## HfSnO4 [R-3m]
TPSS results
remark: doubtful: it includes the strain energy of another functional's geometry
energy of formation: -2.53 eV/atom

## GaAlNSb [R3m]
LDA results
energy of formation: -0.24 eV/atom